rhombohedral Zn2CdS3 in R3, Li-on-Zn substitution (site 2 of 2), site fraction 1/8; GGA-PBE; substitution energy E_sub 0.5 eV
orthorhombic CrOCl in Pmmn; rev-vdW-DF2; mean atomic volume 16 Å³/atom
PbSiO4 in Pmn21, (100) surface, 6.0 Å film; GGA-PBE (remark: doubtful: it includes the strain energy of another functional's geometry); surface energy γ -0.1 J m-2
rhombohedral BiTlSeTe in R3m; PET-OMAD-S (machine-learned potential); elastic modulus C44 28.55 GPa; νH 0.281; polycrystalline P-wave velocity 2.651 km s⁻¹; transverse elastic wave velocity in the polycrystal 1.462 km s⁻¹; Debye temperature from elastic constants 154.3 K